BaSc2O4 [C2/c]
functional: hybrid DFT (HSE06)
computed min. direct gap: 5.60 eV
computed band gap with SOC: 5.59 eV

LiNd₃CuTa(Te₂O₆)(SO₄)₄(TeO₃)₂ [P1]
functional: r2SCAN+U
remark: 4f levels left out
computed min. direct gap: 1.58 eV

LiAl₂SbTe₂ [I-4m2]
functional: HSE06+D3
computed min. direct gap: 2.05 eV
computed band gap with SOC: 1.79 eV
theoretical density: 4.33 g cm⁻³
energy relative to the most stable decomposition products: 16 meV/atom

AgMg₂GaSe₄ [Pmn2₁]
functional: hybrid DFT (HSE06)
computed min. direct gap: 2.55 eV
computed band gap with SOC: 2.45 eV
theoretical density: 4.35 g cm⁻³
energy relative to the most stable decomposition products: 3 meV/atom

Sr5O(PO4)3 [P63/m]
functional: hybrid DFT (HSE06)
computed min. direct gap: 3.36 eV

B14O [R3m]
functional: hybrid DFT (HSE06)
computed min. direct gap: 2.61 eV

CsBiTe₂ [P6₃/mmc]
functional: hybrid DFT (HSE06)
computed min. direct gap: 1.90 eV
computed band gap with SOC: 0.87 eV

CaCu₂ZrO₄ [P2/c]
functional: hybrid DFT (HSE06)
computed min. direct gap: 3.66 eV
computed band gap with SOC: 3.53 eV

AcSiSe3 [P21/c]
functional: hybrid DFT (HSE06)
computed min. direct gap: 3.41 eV
computed band gap with SOC: 3.21 eV

RbMo₂O₄F₅ [Pnma]
functional: HSE06+D3
computed min. direct gap: 4.65 eV
computed band gap with SOC: 4.63 eV
theoretical density: 3.88 g cm⁻³
energy relative to the most stable decomposition products: 34 meV/atom

CaZnAsN₃ [Cc]
functional: hybrid DFT (HSE06)
computed min. direct gap: 3.77 eV
computed band gap with SOC: 3.62 eV
theoretical density: 4.70 g cm⁻³
energy relative to the most stable decomposition products: 141 meV/atom

NaScZr2N4 [R-3m]
functional: DFT (PBEsol)
computed min. direct gap: 1.96 eV
computed band gap with SOC: 1.29 eV

HZO [P-4m2]
functional: hybrid DFT (HSE06)
computed min. direct gap: 6.06 eV

TmAg₃Cl₆ [R-3]
functional: hybrid DFT (HSE06)
remark: 4f levels left out
computed min. direct gap: 4.20 eV
computed band gap with SOC: 4.07 eV

LiSr5Ag5Mn(AsO4)6 [P1]
functional: hybrid DFT (HSE06)
computed min. direct gap: 2.59 eV

bixbyite scandium oxide, NM calculation
functional: r2SCAN+U
computed min. direct gap: 4.44 eV
experiment: Sc2O3 (Ia-3): band gap 5.7 eV